According to PBEsol+DMFT, Ge1 Ni3 Rh4 in I4/mmm has a theoretical electronic band gap of 0.00 eV.
According to r²SCAN, the (100) face of Ga1 Rh1 Ru1 Ta1 in I-4m2 (6.2-Å-thick slab) has a theoretical electronic band gap of 0.00 eV.
At the HSE06 level, Fe2 Mo5 S8 W1 in P1 (remark: doubtful: the cells may be in different spin or electronic states, so their differences needn't come from the stated change) shows a theoretical electronic band gap of 0.95 eV.
At the mBEEF level, Ga1 Pt1 Zr4 in I422 shows a theoretical electronic band gap of 0.00 eV.